First-principles data

With r²SCAN+rVV10, we obtain for the TaN/Al0.67Sc0.33N/TaN stack in short circuit ((0001)-oriented wurtzite film, Ta-terminated (111) electrodes) (8 cation planes thick, ordered alloy with zigzag chains of the rarer cation, rock-salt TaN strained to fit the film, abrupt single-domain model, polarized from bottom to top, with one N moved from the film's outermost layer into the electrode at the bottom interface, one per 55 Å², neutral cell, planes counted from the interface that the polarization points away from) (remark: not checked against measurements; the electrode is strained by up to 5.4%; an electrode reconstructed) an out-of-plane component of the cation–anion relative polar displacement for cation layer 7 of 0.47 angstrom and an out-of-plane component of the cation–anion relative polar displacement for cation layer 8 of 0.44 angstrom.
With r²SCAN+rVV10, we obtain for a wurtzite AlN(0001) thin-film capacitor with its top and bottom Pt(111) electrodes shorted together (8 cation planes thick, fcc Pt strained to fit the film, abrupt single-domain model, with 1/3 H added for each outermost cation at its top interface, polarized away from the top interface, planes counted from the interface that the polarization points away from) (remark: not checked against measurements; an electrode reconstructed) an out-of-plane component of the cation–anion relative polar displacement for cation layer 7 of 0.59 angstrom and an out-of-plane component of the cation–anion relative polar displacement for cation layer 8 of 0.63 angstrom.
With r²SCAN+rVV10, we obtain for the Ir(001)/BaTiO3(001)/SrRuO3(001) capacitor, listed top to bottom, with SrO-ended SrRuO3 and tetragonal P4mm BaTiO3, in short circuit (17 cation planes thick, ending in TiO2, cubic perovskite SrRuO3 and fcc Ir strained to fit the film, abrupt single-domain model, polarized away from the top interface, planes counted from the interface that the polarization points away from) (remark: not checked against measurements) an out-of-plane component of the cation–anion relative polar displacement for cation layer 7 of 0.13 angstrom, an out-of-plane component of the cation–anion relative polar displacement for cation layer 8 of 0.11 angstrom, an out-of-plane component of the cation–anion relative polar displacement for cation layer 9 of 0.13 angstrom, an out-of-plane component of the cation–anion relative polar displacement for cation layer 10 of 0.11 angstrom, an out-of-plane component of the cation–anion relative polar displacement for cation layer 11 of 0.13 angstrom and an out-of-plane component of the cation–anion relative polar displacement for cation layer 12 of 0.11 angstrom.
With r²SCAN+rVV10, we obtain for the Pd(001)/PbTiO3(001)/SrRuO3(001) capacitor, listed top to bottom, with SrO-ended SrRuO3 and tetragonal P4mm PbTiO3, in short circuit (17 cation planes thick, ending in TiO2, cubic perovskite SrRuO3 and fcc Pd strained to fit the film, abrupt single-domain model, polarized away from the top interface, planes counted from the interface that the polarization points away from) (remark: not checked against measurements) an out-of-plane component of the cation–anion relative polar displacement for cation layer 7 of 0.25 angstrom, an out-of-plane component of the cation–anion relative polar displacement for cation layer 8 of 0.32 angstrom, an out-of-plane component of the cation–anion relative polar displacement for cation layer 9 of 0.25 angstrom, an out-of-plane component of the cation–anion relative polar displacement for cation layer 10 of 0.32 angstrom, an out-of-plane component of the cation–anion relative polar displacement for cation layer 11 of 0.25 angstrom and an out-of-plane component of the cation–anion relative polar displacement for cation layer 12 of 0.32 angstrom.